r2SCAN gives Ti3SiN2 (P6_3/mmc, hexagonal) a bulk modulus B of 219 GPa.
r2SCAN for the defects, against the other code's G0W0 band edges predicts that MgSn2O5 (Cmcm) has a p-type limit of E_F − E_V(G0W0) of 2.42 eV and an n-type pinning energy below the G0W0 conduction band minimum of -0.49 eV.